Crystal & Symmetry & Case & Functional & Remark & m$_{loc}$(Ge), q = +1, PAW-sphere projection [μB] & m$_{loc}$(Ge), q = -1, PAW-sphere projection [μB] \\
\hline
MgZn3Se4 & P-43m & Ge on Se's site, an ordered alloy & r²SCAN & the spin is unsure; this charge state isn't settled & 0.26 & 0.28 \\